3C-SiC, O-on-C substitution complexed with the Si vacancy (O_C–V_Si), 3C polytype, charge +1, spin 3/2, about C3v symmetry, nucleus: Si with 4 C at 1.88 to 1.89 Å, 4.61 Å from the atom with the most spin, mean of 6 alike by HSE (remark: a state with opposed spins is lower; not HSE06's ground state) -> Voronoi spin population of the atom 0.007 electrons, s contribution to the site's PAW-sphere spin magnetisation 0.001 electrons, l = 1 component of the spin population in the atom's PAW sphere 0.003 electrons, integrated d spin density inside the atomic PAW sphere 0.001 electrons
diamond cubic Si, Al substitutional complexed with an interstitial Fe atom (Al_Si–Feᵢ), charge 0, spin 3/2, about Cs symmetry, nucleus: Si with 4 Si at 2.35 to 2.39 Å and 1 Fe at 2.80 Å, 2.8 Å from the atom with the most spin by HSE -> Voronoi spin population of the atom -0.017 electrons, s contribution to the site's PAW-sphere spin magnetisation 0.001 electrons, l = 1 component of the spin population in the atom's PAW sphere -0.009 electrons, integrated d spin density inside the atomic PAW sphere 0.002 electrons
m-HfO₂, Cr-on-Hf substitution (Cr_Hf), charge -2, spin 2, about C1 symmetry, nucleus: O with 3 Hf at 2.05 to 2.13 Å, 3.31 Å from the atom with the most spin by r2SCAN on HSE06 geometries -> Voronoi spin population of the atom 0.016 electrons
beta-Si₃N₄, C-on-Si substitution complexed with a C-on-Si substitution (C_Si–C_Si), charge -1, spin 1/2, about C1 symmetry, nucleus: Si with 4 N at 1.72 to 1.76 Å, 2.77 Å from the atom with the most spin by r2SCAN on HSE06 geometries (remark: this charge is never the stable one) -> Voronoi spin population of the atom 0.018 electrons
α-quartz SiO₂ (P3₂21), Al-on-Si substitution complexed with an interstitial F atom (Al_Si–Fᵢ), charge +1, spin 1/2, about C1 symmetry, nucleus: F with 1 O at 1.41 Å, part of the defect, 2.98 Å from the atom with the most spin by HSE (remark: a lower, rearranged state exists; HSE06, which gave the structure, may spread the hole too far) -> Voronoi spin population of the atom -0.001 electrons